DFT results

InGaZnO4 (amorphous, quench rate = 270 K/ps), H atom (neighbours Ga at 1.63 Å (which has 3 O), In at 2.29 Å (4 O), In at 2.34 Å (5 O); nearest O at 2.64 and 2.65 Å) at an O vacancy holding one H (charge +1; as H on metal; the missing O was bonded to 2 In, 1 Ga and 1 Zn; nearest metals Ga at 1.8 Å, In at 2.2 Å, In at 2.3 Å, Zn at 2.4 Å and In at 3.6 Å) | DFT (r2SCAN) (remark: such values missed their lab check, which had only other elements; a learned potential made the glass) | ²H quadrupole coupling constant C_Q: 0.058 MHz | electric field gradient asymmetry parameter: 0.16